Computed values

bare, unpassivated (100) TiN, surface Ti atom (bonded to 5 N, and to Cl of the adsorbate; level with the adsorbate-free surface's top heavy atom; one of 2 alike) beside intact adsorbed MoO2Cl2, at a coverage of 0.86/nm² by RPBE ΔSCF on r²SCAN+rVV10 geometries (remark: its lab check passed, but had no case like this) → core-level Ti 2p3/2 binding-energy shift (relative to the substrate's own line) 0.28 eV
pristine (001) facet of C54-type TiSi2, surface Ti atom (bonded to 8 Si, and to Cl and Ta of the adsorbate; level with the adsorbate-free surface's top heavy atom; one of 2 alike) beside reacted TaCl5 (split into Cl4Ta (on Si and Ti) and Cl (on Ti)), at a coverage of 0.64/nm² by r²SCAN ΔSCF on r²SCAN+rVV10 geometries (remark: its lab check passed, but had no case like this; the thin slab distorts; the surface is metastable, as it has a lower form; other products may be lower) → core-level Ti 2p3/2 binding-energy shift (relative to the substrate's own line) 0.66 eV, initial-state part of the Ti 2p3/2 shift (relative to the substrate's own line) 0.96 eV, final-state (screening) part of the Ti 2p3/2 shift (relative to the substrate's own line) -0.30 eV